| crystal | symmetry | system | functional | result |
|---|---|---|---|---|
| SiGe | Pmma | +3% biaxial strain in the (010) plane | DFT (r2SCAN) | volume per atom 22.5 Å^3/atom |
| orthorhombic PdIr₃GeSi | Pmma | constrained to the PdNi₃GeSi lattice | DFT (PBE) | average nearest-neighbor distance 2.400 Å; avg. 1NN shell distance (Ir site) 2.619 Å |